crystal, space group, case, functional, remark, electron band mass [mₑ]
BaPbSn₂O₆, "P4/mmm, tetragonal", -, DFT (LDA), -, 0.19
C₁₈H₄Cl₄As₄S₄, "P1̄, triclinic", -, HLE16, doubtful, 6.03
CsLi2Cl3, P-4m2, -, DFT-HSE06, doubtful: two programs disagree under PBEsol, 0.42
C₁₄H₁₈Br₂At₂N₂, "P1̄, triclinic", under 3 GPa, DFT-r2SCAN, doubtful, 4.11
GeCO₄, "I4̄, tetragonal", -, DFT-r2SCAN, -, 0.61
CuC₂N₃, "Cmcm, orthorhombic", -, mTASK, -, 0.39
MgAg₂SnSe₄, "I4̄2m, tetragonal", -, SCAN, -, 0.08
MgCu₂SiTe₃S, "Pc, monoclinic", -, TASK, -, 0.49